| Formula | Symmetry | Functional | Result |
|---|---|---|---|
| PbSb2O6 | C2/m | DFT-PBEsol | formation energy -1.3 eV/atom |
| Hf3SSe2Te3 | P3m1 | DFT-r2SCAN | computed band gap Eg 0.0 eV |